First-principles data

crystal & symmetry & functional & result \\
\hline
PtCu$_2$Zn$_3$ intermetallic & P$\bar{3}$m1 & r2SCAN & electric field gradient V$_{zz}$ at Pt -2.59 ×10²¹ V/m²; Pt quadrupolar asymmetry parameter η$_Q$ 0.00 \\
Mn$_3$Pt$_4$Al intermetallic & I4/mmm & r2SCAN & electric field gradient V$_{zz}$ at Pt 12.6 ×10²¹ V/m²; Pt quadrupolar asymmetry parameter η$_Q$ 0.75 \\
La$_4$Pd$_5$Au$_2$ intermetallic & P2/m & r2SCAN & electric field gradient V$_{zz}$ at Au 30.5 ×10²¹ V/m²; Au quadrupolar asymmetry parameter η$_Q$ 0.49; absolute value of the nuclear quadrupole coupling constant of gold 403 MHz; highest nuclear quadrupole resonance frequency of gold 210 MHz \\
TiAuGa intermetallic & P6$_3$/mmc & r2SCAN & electric field gradient V$_{zz}$ at Au 17.3 ×10²¹ V/m²; Au quadrupolar asymmetry parameter η$_Q$ 0.00 \\
Cu$_3$Au$_2$Be$_2$ intermetallic & C2/m & r2SCAN & electric field gradient V$_{zz}$ at Au -18.6 ×10²¹ V/m²; Au quadrupolar asymmetry parameter η$_Q$ 0.44; absolute value of the nuclear quadrupole coupling constant of gold 245 MHz; highest nuclear quadrupole resonance frequency of gold 127 MHz; electric field gradient V$_{zz}$ at Be 0.18 ×10²¹ V/m² \\
Y2NiIrAl4 & Amm2 & r2SCAN & electric field gradient V$_{zz}$ at Ir -1.88 ×10²¹ V/m²; Ir quadrupolar asymmetry parameter η$_Q$ 0.79 \\
Nb14VPt & P4/mmm & r2SCAN & electric field gradient V$_{zz}$ at Pt 2.40 ×10²¹ V/m²; Pt quadrupolar asymmetry parameter η$_Q$ 0.00 \\
SrPtSn$_2$Si (strontium platinum tin silicide) & I4mm & r2SCAN & electric field gradient V$_{zz}$ at Pt -12.0 ×10²¹ V/m²; Pt quadrupolar asymmetry parameter η$_Q$ 0.00 \\
La$_3$Ni$_2$PtSn$_3$ intermetallic & P$\bar{6}$2m & r2SCAN & electric field gradient V$_{zz}$ at Pt 5.16 ×10²¹ V/m²; Pt quadrupolar asymmetry parameter η$_Q$ 0.00 \\
Y$_4$Ir$_2$In$_5$ intermetallic & P2/m & r2SCAN & electric field gradient V$_{zz}$ at Ir 32.3 ×10²¹ V/m²; Ir quadrupolar asymmetry parameter η$_Q$ 0.21; absolute value of the nuclear quadrupole coupling constant of iridium 637 MHz; highest nuclear quadrupole resonance frequency of iridium 321 MHz \\
C4H12FNO4Os & Aem2 & r²SCAN+rVV10 & electric field gradient V$_{zz}$ at Os 7.88 ×10²¹ V/m²; Os quadrupolar asymmetry parameter η$_Q$ 0.45 \\
Pd$_5$AuZn$_6$ intermetallic & Cmmm & r2SCAN & electric field gradient V$_{zz}$ at Au 15.2 ×10²¹ V/m²; Au quadrupolar asymmetry parameter η$_Q$ 0.01; absolute value of the nuclear quadrupole coupling constant of gold 201 MHz; highest nuclear quadrupole resonance frequency of gold 101 MHz \\
Ba$_3$Au$_2$Ge$_2$ (barium gold germanide) & Immm & r2SCAN & electric field gradient V$_{zz}$ at Au 31.4 ×10²¹ V/m²; Au quadrupolar asymmetry parameter η$_Q$ 0.46; absolute value of the nuclear quadrupole coupling constant of gold 416 MHz; highest nuclear quadrupole resonance frequency of gold 215 MHz \\
HgGeSe & Pmn21 & r²SCAN+rVV10 & electric field gradient V$_{zz}$ at Hg 3.60 ×10²¹ V/m²; Hg quadrupolar asymmetry parameter η$_Q$ 0.69; absolute value of the nuclear quadrupole coupling constant of mercury 33.7 MHz; highest nuclear quadrupole resonance frequency of mercury 18.2 MHz \\
SrIrPdAl$_5$ intermetallic & Imm2 & r2SCAN & electric field gradient V$_{zz}$ at Ir -2.71 ×10²¹ V/m²; Ir quadrupolar asymmetry parameter η$_Q$ 0.80 \\
BaIr$_2$AsP & I4mm & r2SCAN & electric field gradient V$_{zz}$ at Ir -5.74 ×10²¹ V/m²; Ir quadrupolar asymmetry parameter η$_Q$ 0.61 \\
La$_8$IrSn$_2$ intermetallic & C2/m & r2SCAN & electric field gradient V$_{zz}$ at Ir 25.1 ×10²¹ V/m²; Ir quadrupolar asymmetry parameter η$_Q$ 0.55; absolute value of the nuclear quadrupole coupling constant of iridium 496 MHz; highest nuclear quadrupole resonance frequency of iridium 260 MHz \\
MnRh$_2$Ir intermetallic & I4/mmm & r2SCAN & electric field gradient V$_{zz}$ at Ir -1.36 ×10²¹ V/m²; Ir quadrupolar asymmetry parameter η$_Q$ 0.00; absolute value of the nuclear quadrupole coupling constant of iridium 26.8 MHz; highest nuclear quadrupole resonance frequency of iridium 13.4 MHz \\
Ce$_2$NHCl$_2$ & Ibam & r2SCAN & electric field gradient V$_{zz}$ at N -0.82 ×10²¹ V/m²; N quadrupolar asymmetry parameter η$_Q$ 0.62; absolute value of the nuclear quadrupole coupling constant of nitrogen 0.408 MHz; highest nuclear quadrupole resonance frequency of nitrogen 0.369 MHz; electric field gradient V$_{zz}$ at H -0.034 ×10²¹ V/m²; H quadrupolar asymmetry parameter η$_Q$ 0.11 \\
Y4MgAg2Au & R-3m & r2SCAN & electric field gradient V$_{zz}$ at Au 9.51 ×10²¹ V/m²; Au quadrupolar asymmetry parameter η$_Q$ 0.00; absolute value of the nuclear quadrupole coupling constant of gold 126 MHz; highest nuclear quadrupole resonance frequency of gold 62.9 MHz \\
Zr3Rh2IrZn3 & P-62m & r2SCAN & electric field gradient V$_{zz}$ at Ir 14.5 ×10²¹ V/m²; Ir quadrupolar asymmetry parameter η$_Q$ 0.00; absolute value of the nuclear quadrupole coupling constant of iridium 285 MHz; highest nuclear quadrupole resonance frequency of iridium 143 MHz \\
Ba$_2$CaPt$_2$ intermetallic & Immm & r2SCAN & electric field gradient V$_{zz}$ at Pt -17.4 ×10²¹ V/m²; Pt quadrupolar asymmetry parameter η$_Q$ 0.49 \\
CaPtSn$_4$ intermetallic & P2$_1$/m & r2SCAN & electric field gradient V$_{zz}$ at Pt -2.43 ×10²¹ V/m²; Pt quadrupolar asymmetry parameter η$_Q$ 0.21 \\
YAuSb (yttrium gold antimonide) & P6$_3$/mmc & r2SCAN & electric field gradient V$_{zz}$ at Au -7.25 ×10²¹ V/m²; Au quadrupolar asymmetry parameter η$_Q$ 0.00; absolute value of the nuclear quadrupole coupling constant of gold 95.9 MHz; highest nuclear quadrupole resonance frequency of gold 47.9 MHz \\